{"compound": "Cu3O", "space_group": "No. 162", "system": "at 12 GPa", "method": "AM05", "volume [Å³ per atom]": 9.9}
{"compound": "Y2CoPtC", "space_group": "P4/mmm", "method": "AM05", "calculated band gap [eV]": 0.00}
{"compound": "InAl2P3", "space_group": "No. 156", "system": "+1% biaxial strain in the (0001) plane", "method": "DFT-r2SCAN", "strain normal to the (0001) plane [%]": -0.515}
{"compound": "Cr4PtGaS8", "space_group": "No. 216", "method": "DFT-r2SCAN", "remark": "without LO-TO splitting", "highest zone-center phonon [cm⁻¹]": 407}
{"compound": "SrPt3Ga2", "space_group": "No. 191", "method": "DFT-r2SCAN", "lattice constant a [Å]": 5.667, "lattice constant c [Å]": 3.962, "density [g/cm³]": 12.24, "mean distance to the nearest neighbour [Å]": 2.686}
{"compound": "Ru2AlSi", "space_group": "No. 225", "system": "+1% uniaxial strain along [110]", "method": "DFT-PBEsol", "volume [Å³ per atom]": 12.6}
{"compound": "BeMgSn2P4", "space_group": "No. 121", "method": "DFT-PBEsol", "formation energy [eV per atom]": -0.25}
{"compound": "chalcopyrite LiInS2", "method": "TM", "hole mass (harmonic mean over directions) [m_e]": 0.684}